Simulation summary

Compound, Space group, Method, Magnetic moment [μB/atom]
lead chromium niobium oxide (PbCrNbO6), "P-31c, No. 163", r2SCAN+U, 0.0
FeIn3Ti2O10, P21, r2SCAN+U, 0.0
Sr2Pb2GdCu3O8, "P4/mmm, No. 123", r2SCAN+U, 0.0
C6H6MnN4S2, "P2_1/c, No. 14", r2SCAN+rVV10, 0.0